Q: What does HSE06 on r2SCAN geometries give for an O atom (bonded to 2 In and 2 Zn; 3.68 Å from the defect) at an O vacancy (charge +2; the missing O was bonded to 2 In, 1 Ga and 1 Zn; nearest metals Ga at 2.0 Å, In at 2.1 Å, Zn at 2.2 Å, In at 2.2 Å and In at 3.4 Å) in amorphous In-Ga-Zn oxide (In:Ga:Zn = 3:2:1) (remark: such values missed their lab check; a learned potential made the glass)?
A: The ¹⁷O quadrupole coupling constant (C_Q) is -1.75 MHz.

Task: estimate the LAK on r2SCAN geometries result for an O atom (bonded to 1 In and 3 Zn; 2.87 Å from the defect) at interstitial H (charge -1; as a hydroxyl; nearest metals Zn at 2.5 Å, Zn at 2.7 Å, Zn at 2.8 Å, Zn at 2.8 Å and Ga at 3.0 Å) in a-InGaZnO (In:Ga:Zn = 1:1:4) (remark: such values missed their lab check; a learned potential made the glass; metals trap two of the electrons, and in HSE06 such forms are almost never as stable as charge +1).
Answer: ¹⁷O quadrupole coupling constant (C_Q) -1.85 MHz

Task: estimate the HSE06 on r2SCAN geometries result for an O atom (bonded to 1 Ga and 3 Zn at 1.88 to 2.17 Å) in amorphous gallium-zinc oxide (1:2 Ga:Zn) (non-defective cell, melt-quench realization 5) (remark: such values missed their lab check; a learned potential made the glass).
Answer: ¹⁷O quadrupole coupling constant (C_Q) 1.99 MHz

Q: What does HSE06 on r2SCAN geometries give for an O atom (bonded to 3 Ga; 3.58 Å from the defect) at an O vacancy (charge +2; the missing O was bonded to 3 Ga; nearest metals Ga at 2.0 Å, Ga at 2.2 Å, Ga at 2.2 Å, Ga at 3.1 Å and Ga at 3.6 Å) in amorphous gallium-zinc oxide (5:1 Ga:Zn) (remark: such values missed their lab check; a learned potential made the glass; the sign means little, as η is near 1)?
A: The ¹⁷O quadrupole coupling constant (C_Q) is -3.92 MHz.

Q: What does DFT-r2SCAN give for an O atom (bonded to 1 In and 2 Ga at 1.91 to 2.14 Å) in amorphous indium-gallium oxide (1:5 In:Ga) (non-defective cell, melt-quench realization 8) (remark: such values missed their lab check; a learned potential made the glass)?
A: The ¹⁷O quadrupole coupling constant (C_Q) is 5.98 MHz and the EFG asymmetry parameter η is 0.36.

Q: What does LAK on r2SCAN geometries give for an O atom (bonded to 2 Ga and 2 Zn; 2.68 Å from the defect) at interstitial H (charge -1; as H on metal; nearest metals Ga at 1.7 Å, Zn at 1.8 Å, Ga at 2.2 Å, Zn at 3.0 Å and Ga at 3.1 Å) in amorphous Ga-Zn oxide (Ga:Zn = 2:1) (remark: such values missed their lab check; a learned potential made the glass; usually not the lowest form at this charge)?
A: The ¹⁷O quadrupole coupling constant (C_Q) is -1.84 MHz.

Q: What does HSE06 on r2SCAN geometries give for an O atom (bonded to 3 In and 1 Ga; 2.47 Å from the defect) at an O vacancy with one H 2.8 Å away (charge -1; as H on metal; the missing O was bonded to 3 In; the metals nearest to the vacant site are In at 1.6 Å, In at 1.8 Å, In at 2.3 Å, In at 3.2 Å and Ga at 3.6 Å) in a-InGaZnO (In:Ga:Zn = 3:1:1) (remark: such values missed their lab check; a learned potential made the glass; it may ionize in a larger cell; metals trap two of the electrons, and in HSE06 such forms are almost never as stable as charge +1)?
A: The ¹⁷O quadrupole coupling constant (C_Q) is -2.18 MHz.

Q: What does DFT-r2SCAN give for an O atom (bonded to 1 In and 2 Ga; 2.49 Å from the defect) at interstitial H (charge +1; as a hydroxyl; nearest metals Ga at 2.3 Å, Zn at 2.3 Å, Ga at 2.4 Å, Ga at 2.5 Å and In at 2.8 Å) in a-InGaZnO (In:Ga:Zn = 1:4:1) (remark: such values missed their lab check; a learned potential made the glass)?
A: The ¹⁷O quadrupole coupling constant (C_Q) is 5.25 MHz and the EFG asymmetry parameter η is 0.67.